Computed values

* MgCo<sub>2</sub>Pd<sub>9</sub> (I4/mmm, no. 139): GGA-PBEsol net moment 0.49 μB per atom
* yttrium ruthenate (Fd-3m, no. 227), -1% uniaxial strain along [001]: r²SCAN net moment 0.36 μB per atom
* Ni<sub>3</sub>Co<sub>4</sub>Ga (P4/mmm, no. 123): GGA-PBEsol net moment 0.94 μB per atom
* BaNi<sub>4</sub>InO<sub>7</sub> (F-43m, no. 216), spins tetrahedral: WC net moment 0.00 μB per atom
* TiIn2AlO6 (R3): DFT-LDA net moment 0.08 μB per atom
* Co<sub>6</sub>AlGa (P4/mmm, no. 123), +0.75% biaxial strain in the (110) plane: GGA-PBEsol net moment 0.91 μB per atom
* PbOsF<sub>6</sub> (R-3m, no. 166): GGA-PBEsol net moment 0.25 μB per atom
* Fe<sub>3</sub>Pd<sub>5</sub> (P4/mmm, no. 123), -2.4% uniaxial strain along [100], other dimensions held: GGA-PBEsol net moment 1.31 μB per atom
* Ti3CrCN (Amm2), on the lattice of Ti3MoCN: r²SCAN net moment 0.15 μB per atom
* CsTlVF2Br4 (I-4m2): WC net moment 0.11 μB per atom
* Fe<sub>7</sub>Cu (Fm-3m, no. 225): HSE12s net moment 2.74 μB per atom
* Fe7Ni2 (P-3m1): HSE net moment 2.48 μB per atom